According to r²SCAN shifted to the HSE06 gap, orthorhombic LiAgSe in #31 has a refractive index at 589 nm (along a) of 2.64, a refractive index at 589 nm (along b) of 2.72 and a refractive index at 589 nm (along c) of 2.52. At the r²SCAN shifted to the HSE06 gap level, beta-Ba₃Y(BO₃)₃ shows a refractive index at 589 nm (across c) of 1.77 and a refractive index at 589 nm (along c) of 1.78. According to r²SCAN shifted to the HSE06 gap + SOC, trigonal RbCaBiCl₆ in #163 has a refractive index at 589 nm (across c) of 1.86 and a refractive index at 589 nm (along c) of 1.83. According to r²SCAN shifted to the HSE06 gap, SbO2F in Pnna has a refractive index at 589 nm (along a) of 1.88, a refractive index at 589 nm (along b) of 1.77 and a refractive index at 589 nm (along c) of 1.75. At the r²SCAN shifted to the HSE06 gap level, AgRhS2 in P21/m shows a refractive index at 589 nm (along b) of 4.07, a refractive index at 589 nm (at 3° from a) of 4.13 and a refractive index at 589 nm (nearly perpendicular to the ab plane) of 4.42. At the r²SCAN shifted to the HSE06 gap level, monoclinic Ca₂Mg₂As₃ in #12 shows a refractive index at 589 nm (at 22° from a) of 3.21, a refractive index at 589 nm (along b) of 3.25 and a refractive index at 589 nm (at 58° from c) of 3.82. According to r²SCAN shifted to the HSE06 gap, triclinic Na₂CaP₂O₇ in #2 has a refractive index at 589 nm (at 22° from b) of 1.55, a refractive index at 589 nm (at 36° from a) of 1.56 and a refractive index at 589 nm (at 54° from a) of 1.56. At the r²SCAN+rVV10 shifted to the HSE06 gap level, monoclinic C₁₃H₉ClOS in #4 shows a refractive index at 589 nm (at 25° from a) of 2.03, a refractive index at 589 nm (at 30° from c) of 2.12 and a refractive index at 589 nm (along b) of 2.13. At the r²SCAN shifted to the HSE06 gap level, Ca2TeO5 in C2/c shows a refractive index at 589 nm (nearly perpendicular to the ab plane) of 1.84, a refractive index at 589 nm (along b) of 1.85 and a refractive index at 589 nm (at 6° from a) of 1.87. At the r²SCAN shifted to the HSE06 gap level, monoclinic KAl₂O₂(PO₄) in #15 shows a refractive index at 589 nm (at 6° from a) of 1.57, a refractive index at 589 nm (along b) of 1.58 and a refractive index at 589 nm (nearly perpendicular to the ab plane) of 1.59. At the r²SCAN shifted to the HSE06 gap + SOC level, monoclinic La(OH)₂I in #11 shows a refractive index at 589 nm (nearly perpendicular to the bc plane) of 2.03, a refractive index at 589 nm (along b) of 2.06 and a refractive index at 589 nm (at 5° from c) of 2.10. At the r²SCAN+U shifted to the HSE06 gap level, triclinic Bi₁₁Co₂O₂₀ in #1 shows a refractive index at 589 nm (at 62° from c) of 2.46, a refractive index at 589 nm (at 33° from b) of 2.54 and a refractive index at 589 nm (at 19° from a) of 2.64. At the r²SCAN+U shifted to the HSE06 gap level, monoclinic Tl₄MoF₇ in #12 shows a refractive index at 589 nm (along c) of 1.94, a refractive index at 589 nm (along b) of 1.99 and a refractive index at 589 nm (perpendicular to the bc plane) of 2.05. At the r²SCAN shifted to the HSE06 gap + SOC level, rhombohedral RbBiSeS in #160 shows a refractive index at 589 nm (across c) of 4.10 and a refractive index at 589 nm (along c) of 3.19. According to r²SCAN shifted to the HSE06 gap, monoclinic K₂RhF₈ in #12 has a refractive index at 589 nm (along b) of 1.58, a refractive index at 589 nm (at 12° from a) of 1.65 and a refractive index at 589 nm (at 37° from c) of 1.73. According to r²SCAN shifted to the HSE06 gap, monoclinic BaTeF₆ in #14 has a refractive index at 589 nm (at 34° from c) of 1.60, a refractive index at 589 nm (along b) of 1.64 and a refractive index at 589 nm (at 46° from a) of 1.65. According to r²SCAN+U+rVV10 shifted to the HSE06 gap, orthorhombic Ti₂IBr₂Cl in #31 has a refractive index at 589 nm (along a) of 2.14, a refractive index at 589 nm (along b) of 2.07 and a refractive index at 589 nm (along c) of 1.98. According to r²SCAN+rVV10 shifted to the HSE06 gap, orthorhombic CaGdCuTe₃ in #63 has a refractive index at 589 nm (along a) of 3.43, a refractive index at 589 nm (along b) of 3.57 and a refractive index at 589 nm (along c) of 3.59. According to r²SCAN+rVV10 shifted to the HSE06 gap, monoclinic K₂ReBr₄Cl₂ in #12 has a refractive index at 589 nm (nearly perpendicular to the bc plane) of 1.96, a refractive index at 589 nm (at 28° from c) of 2.05 and a refractive index at 589 nm (at 27° from b) of 2.07. According to r²SCAN+rVV10 shifted to the HSE06 gap, triclinic C₁₄H₁₁ErN₂O₁₁ in #2 has a refractive index at 589 nm (at 22° from c) of 1.57, a refractive index at 589 nm (at 22° from a) of 1.93 and a refractive index at 589 nm (at 30° from b) of 2.04. According to r²SCAN+rVV10 shifted to the HSE06 gap, orthorhombic AgSbS in #62 has a refractive index at 589 nm (along a) of 3.28, a refractive index at 589 nm (along b) of 3.40 and a refractive index at 589 nm (along c) of 3.63. According to r²SCAN+rVV10 shifted to the HSE06 gap, C7H9Cl2GaN in C2/m has a refractive index at 589 nm (along b) of 1.63, a refractive index at 589 nm (at 6° from a) of 1.79 and a refractive index at 589 nm (nearly perpendicular to the ab plane) of 1.86. At the r²SCAN shifted to the HSE06 gap level, tetragonal Ca₂GeSiN₄ in #82 shows a refractive index at 589 nm (across c) of 2.23 and a refractive index at 589 nm (along c) of 2.18. At the r²SCAN+rVV10 shifted to the HSE06 gap level, triclinic C₁₂H₁₇ClO₃ in #2 shows a refractive index at 589 nm (at 41° from a) of 1.62, a refractive index at 589 nm (at 22° from b) of 1.65 and a refractive index at 589 nm (at 36° from c) of 1.68. At the r²SCAN shifted to the HSE06 gap + SOC level, ZnBeTe2 in P-4m2 shows a refractive index at 589 nm (across c) of 2.88 and a refractive index at 589 nm (along c) of 2.90. At the r²SCAN+U+rVV10 shifted to the HSE06 gap level, rhombohedral NiSnF₆·6H₂O in #148 shows a refractive index at 589 nm (across c) of 1.42 and a refractive index at 589 nm (along c) of 1.44. At the r²SCAN+rVV10 shifted to the HSE06 gap level, orthorhombic CsF·2H₂O in #26 shows a refractive index at 589 nm (along a) of 1.45, a refractive index at 589 nm (along b) of 1.44 and a refractive index at 589 nm (along c) of 1.45. According to r²SCAN+rVV10 shifted to the HSE06 gap, triclinic (C₆H₈N₂)(C₆I₂F₄) in #2 has a refractive index at 589 nm (at 36° from c) of 1.66, a refractive index at 589 nm (at 29° from b) of 1.82 and a refractive index at 589 nm (at 47° from a) of 2.10. According to r²SCAN+U shifted to the HSE06 gap, orthorhombic RbCeCoF₆ in #74 has a refractive index at 589 nm (along a) of 1.49, a refractive index at 589 nm (along b) of 1.49 and a refractive index at 589 nm (along c) of 1.48. According to r²SCAN shifted to the HSE06 gap, monoclinic RbCuH₂F₈ in #12 has a refractive index at 589 nm (at 5° from c) of 1.88, a refractive index at 589 nm (along b) of 1.90 and a refractive index at 589 nm (nearly perpendicular to the bc plane) of 1.97. According to r²SCAN+rVV10 shifted to the HSE06 gap, monoclinic Rb₂LaYTe₄ in #10 has a refractive index at 589 nm (perpendicular to the ab plane) of 2.55, a refractive index at 589 nm (along b) of 2.81 and a refractive index at 589 nm (along a) of 2.82. At the r²SCAN shifted to the HSE06 gap level, triclinic Li₆Nb₂O₇ in #2 shows a refractive index at 589 nm (at 39° from b) of 1.97, a refractive index at 589 nm (at 56° from c) of 2.09 and a refractive index at 589 nm (at 39° from a) of 2.53.